Task: estimate the r2SCAN with HSE06 band edges result for LaGa₂ on top of O-terminated diamond(111) (remark: this method failed its lab check).
Answer: barrier height Φ_Bn 4.29 eV and barrier height Φ_Bp 1.00 eV

Task: estimate the HSE06 with r2SCAN's spin-orbit shift result for a ZrSeS/SnS₂ heterobilayer.
Answer: theoretical energy gap of the bottom layer 2.457 eV and theoretical energy gap of the top layer 1.376 eV

Q: What does r2SCAN with hybrid band edges give for an a-Pr₀.₇Zr₀.₃ON₀.₄₃ gate dielectric on GaN (remark: a learned potential made the glass; this method failed a lab check: barrier for electrons; 4f levels left out)?
A: The conduction band discontinuity (insulator relative to the semiconductor) is 0.883 eV.

Q: What does r2SCAN+rVV10 give for Ti₃Se₄(101̄0)/cubic CdSe(110)?
A: The closest atomic contact across the interface is 2.59 Å and the dipole-induced potential shift at the interface is -0.92 eV.

Q: What does r2SCAN+rVV10 give for hexagonal BN(0001)/TaC(100) (remark: an idealized interface; this method failed its lab check)?
A: The reciprocal of the relaxed-ion interface capacitance per unit area is 0.7 m²/F and the interface contribution to EOT (relaxed ions) is 0.2 Å.

Q: What does DFT (r2SCAN) give for C in place of As at the interface of Pd(001) on GaAs(001) (0.78×10¹⁴ per cm²) (remark: an idealized interface; this method failed its lab check on Si and Ge)?
A: The change in n-type Schottky barrier height (doped − undoped) is 0.04 eV.

Q: What does r2SCAN+rVV10 give for Pd(100)/SnSe₂(0001) (remark: this method failed a lab check: work of separation)?
A: The work of separation is 2.15 J/m2.

Q: What does r2SCAN+rVV10 give for tetragonal YSi₂(001)/MgPd(100)?
A: The work of separation is 3.50 J/m2, the closest atomic contact across the interface is 2.32 Å and the contact potential across the interface is -0.01 eV.

Task: estimate the r2SCAN with HSE06 band edges result for PdSb on top of AlN(0001̄) (remark: this method failed its lab check).
Answer: barrier height Φ_Bn 3.29 eV and barrier height Φ_Bp 2.32 eV

Q: What does DFT (r2SCAN) give for a-HfO₂ covered by largely disordered Cd₃Pt, with 4.5 interfacial O atoms per nm² (remark: a learned potential made the glass)?
A: The vacuum work function of the electrode cleaved from the insulator is 5.219 eV.

Task: estimate the r2SCAN+rVV10 result for the interface between Ru(0001) and Nb₂O₅(100) (remark: this method failed a lab check: a work of adhesion's change between two substrates).
Answer: work of separation 1.57 J/m2, work of adhesion (capped at twice the metal surface energy) 1.57 J/m2 and equilibrium wetting angle θ_eq 121 degrees

Q: What does r2SCAN with hybrid band edges give for an a-B₀.₈Si₀.₂O₁.₆ gate dielectric on 4H-SiC (remark: a learned potential made the glass)?
A: The valence band discontinuity (hole barrier) is 3.493 eV.